MgGeN2 (magnesium germanium nitride) (space group Cm), aluminum on the germanium site, Wyck. 2a, frac. coords. 0.75 0 0.27 by r2SCAN with HSE06 band edges (remark: further charges may be stable) -> acceptor level (0/−1) above Ev 0.61 eV, acceptor level (0/−1) below Ec 2.15 eV